Simulation summary

Q: What does one-shot HSE06 on r²SCAN+rVV10 orbitals and geometries give for an isolated slab with 8 metal-atom layers built from bulk P42/nmc ZrO2 in the (112) orientation (Miller indices referred to a 3.6 × 3.6 × 5.2 Å cell, NH substituted for O, 1 per 37 Å² surface cell on each side) (remark: not checked against measurements)?
A: The γ_surf (mean of both faces, relative to the crystal and free NH3 and H2O at 0 K) is 1.91 J/m^2 and the energy with respect to the bulk monoclinic (P21/c) phase and isolated NH3 and H2O molecules at 0 K is 648.1 meV per cation.

Task: estimate the r²SCAN+rVV10 result for a freestanding (010)-oriented Hf0.5Zr0.5O2 thin film 6 cation layers thick, cut from the ferroelectric orthorhombic Pca2_1 phase (polar axis: c, cation order: alternating Hf/Zr planes, biaxial strain: -3%, adsorbates: none) (remark: not checked against measurements; it may have no barrier to the lower form; only metastable).
Answer: γ_surf (mean of both faces, relative to the equally strained crystal) 2.22 J/m^2, energy with respect to strain-free monoclinic bulk (P21/c) 695.7 meV per cation, E − E_min (E_min: lowest energy found for this film) 145 meV per cation and absolute value of the vacuum-level discontinuity across the film 0.02 eV